cubic V$_{6}$GeSb [Pm$\bar{3}$] was studied in r²SCAN, where its atomic volume equals 14.1 A^3/atom.
Within r²SCAN, tetragonal Ba$_{2}$Mn$_{4}$GeP$_{3}$ [P4mm] is found to have an atomic volume of 21.6 A^3/atom.
Within r²SCAN, CsSrF3 [Pnma] is found to have an atomic volume of 21.4 A^3/atom.
Within r²SCAN+rVV10, triclinic AgFeCl$_{6}$ [P$\bar{1}$] is found to have an atomic volume of 23.5 A^3/atom.
Within r²SCAN, orthorhombic Sc$_{2}$FeAlSi [Pmc2$_{1}$] is found to have an atomic volume of 17.2 A^3/atom.
(C4H8O2)(Br2) [C2/m] was studied in vdW-DF2, where its atomic volume equals 11.8 A^3/atom.
amblygonite (LiAl(PO$_{4}$)F) was studied in r²SCAN, where its atomic volume equals 9.9 A^3/atom.
orthorhombic BaNdB$_{8}$ [Cmmm] was studied in GGA-PBE, where its atomic volume equals 11.6 A^3/atom.
monoclinic Na$_{3}$Fe$_{7}$O$_{12}$ [C2/m] was studied in r²SCAN+U, where its atomic volume equals 10.9 A^3/atom.
monoclinic Ta$_{3}$Ir$_{15}$B$_{2}$ [Cm] was studied in GGA-PBE, where its atomic volume equals 14.2 A^3/atom.
Within r²SCAN, La2UN3 [Immm] is found to have an atomic volume of 16.9 A^3/atom.
Sr4Ta2O9 [P-3m1] was studied in r²SCAN, where its atomic volume equals 15.3 A^3/atom.